{"formula": "Sr2NiCuP2", "sg": "P-6m2", "case": "(11-20) surface, 5.9 Å film", "xc": "PET-OMat-S (machine-learned potential)", "E_surf [J/m^2]": 0.9}
{"formula": "NbNi4Al5", "sg": "P4/mmm", "xc": "BEEF-vdW", "density of states N(E) averaged over approximately E_F ± 0.4 eV [states/eV per atom]": 0.419}
{"formula": "ZrSnSe4", "sg": "P2/c", "xc": "rev-vdW-DF2", "density of states N(E) averaged over approximately E_F ± 0.4 eV [states/eV per atom]": 0.230}
{"formula": "Rh6BSn4", "sg": "P6_3/mmc", "case": "V_Rh^0 defect, 44-atom cell, from the pure elements", "xc": "HSE06", "remark": "doubtful: it includes the strain energy of another functional's geometry", "formation energy E_f [eV]": 1.8}
{"formula": "MgIn2Po4", "sg": "I-4", "case": "Cd substituting for Mg, 1 in 5", "xc": "rVV10", "remark": "doubtful: it includes the strain energy of another functional's geometry", "substitution energy [eV]": 0.6}
{"formula": "Sc2PdCu2 intermetallic", "case": "(110) surface slab, about 12 Å thick (on the ordered crystal's own axes), with Ni for the outermost Cu", "xc": "HSE06", "density of states N(E) averaged over approximately E_F ± 0.2 eV [states/eV per atom]": 0.391}
{"formula": "MnPt2Al intermetallic", "case": "(110) surface slab, about 12 Å thick, with In for the outermost Al", "xc": "PBEsol", "density of states N(E) averaged over approximately E_F ± 0.2 eV [states/eV per atom]": 0.417, "spin polarization P close to the Fermi level [%]": -10.63, "largest single-site spin moment (m_max) [Bohr magnetons]": 4.130}
{"formula": "MgLaIrGe2", "sg": "I-4m2", "case": "(100) surface, 12.5 Å film", "xc": "BEEF-vdW", "remark": "doubtful: it includes the strain energy of another functional's geometry", "E_surf [J/m^2]": 1.2}